Simulation summary

[r2SCAN] andalusite (Al₂SiO₅): depth of the self-trapped hole's level = 2.71 eV, hole self-trapping energy = 1.17 eV
[r2SCAN] fergusonite-type NdTaO₄: depth of the self-trapped hole's level = 1.66 eV, hole self-trapping energy = 0.49 eV
[r2SCAN+rVV10] tetragonal Rb₂NaHoCl₆ in I4/m, no. 87: depth of the self-trapped hole's level = 3.08 eV, hole self-trapping energy = 1.10 eV
[r2SCAN] epsilon-Mg₂(PO₄)(OH): depth of the self-trapped hole's level = 2.61 eV, hole self-trapping energy = 1.07 eV
[r2SCAN+rVV10] Pb2(HF2)(PF6)F2 in P-1: depth of the self-trapped hole's level = 2.94 eV, hole self-trapping energy = 1.19 eV
[r2SCAN+rVV10] BaSn2IF5 in Pmma: depth of the self-trapped hole's level = 1.15 eV, hole self-trapping energy = 0.26 eV
[r2SCAN+rVV10] tetragonal AgPb₄O₄Cl in P4/n, no. 85: depth of the self-trapped hole's level = 1.54 eV, hole self-trapping energy = 0.68 eV
[r2SCAN+rVV10] monoclinic NaSbF₄ in P2₁/c, no. 14: depth of the self-trapped hole's level = 3.46 eV, hole self-trapping energy = 1.48 eV, hole hopping barrier = 0.49 eV